Simulation summary

formula  system  method  remark  nearest-neighbor distance of Ir [Å]
extra Ir in BPSG doped at 3 B and 2 P per 14 Si  charge +1, mean over cells' lowest sites  r2SCAN meta-GGA  this method missed its lab check; the glass is a bond-switching model  2.04
interstitially incorporated Ir in amorphous Y2Si2O7  charge -1, mean over cells' lowest sites  r2SCAN meta-GGA  this method missed its lab check; a learned potential made the glass  2.03
interstitial Ir atom in densified a-SiO2  charge 0, mean over cells' lowest sites  r2SCAN meta-GGA  this method missed its lab check; the glass is a bond-switching model  1.93